According to HSE06+D3, BiSb$_3$As$_6$ (R3m) has a computed band gap of 0.00 eV.

According to r2SCAN meta-GGA, FrH (Pm-3m) has a formation energy of -0.16 eV/atom.

At the r2SCAN meta-GGA level, RaPbF$_6$ (41$\bar{5}$0) (R$\bar{3}$) shows a surface energy of 0.31 J/m2.

According to HSE06 hybrid DFT, AlNb$_3$O$_6$ (P6$_3$22) has a computed least direct gap of 2.35 eV, a computed band gap with spin-orbit coupling of 2.06 eV, a density of 6.15 g/cm³ and an energy above competing phases of 59 meV/atom.

At the r2SCAN meta-GGA level, ZrN (zirconium nitride) (P6$_3$/mmc) shows a density of 7.23 g/cm³ and a states at Fermi level of 0.099 per eV per atom. Experiment gives ZrN (cubic, Fm-3m) a density of 7.35 g/cm³ (theoretical density).

At the r2SCAN+rVV10 level, BeSiN$_2$ (beryllium silicon nitride) (P$\bar{4}$m2) shows a density of 3.28 g/cm³, an energy above competing phases of 9 meV/atom and a cohesive energy of 6.02 eV/atom. When BeSiN2 (wurtzite, P63mc) is measured, the density is 3.24 g/cm³ (calculated from lattice parameters, X-ray).

According to r2SCAN meta-GGA, Na5Pr4Ge4O16F (I-4) has a formation energy of -2.61 eV/atom.

According to r2SCAN meta-GGA, Sc3AlN (Pm-3m) has a volume of 17.1 Å³/atom.

At the r2SCAN0, of the electrons alone, at long wavelengths level, Ca5Hg6O11 (Cmcm) shows a refractive index of 1.736 and a birefringence of 0.112.

According to r2SCAN meta-GGA, NiCo$_3$O$_7$ (P$\bar{1}$) has a bulk modulus of 225 GPa.

At the r2SCAN, for the best-conducting or the mean polarisation level, Ba$_2$C$_6$N (P$\bar{3}$m1) shows a photon energy at which transitions between bands give an ε2 of 1 for the best-conducting or the mean polarisation of 0.97 eV.

At the r2SCAN, harmonic level, ReB (P$\bar{6}$m2) shows a lowest optical phonon at Γ (negative if imaginary) by r2SCAN of 581 cm⁻¹, a highest phonon at Γ without the LO shift by r2SCAN of 611 cm⁻¹, a lowest phonon among the waves that double the cell (negative if imaginary) by r2SCAN of 143 cm⁻¹, a most imaginary phonon (negative, or 0 if there is none) by r2SCAN of 0 cm⁻¹, a top of the phonon spectrum by r2SCAN of 755 cm⁻¹ and a mean phonon frequency by r2SCAN of 399 cm⁻¹.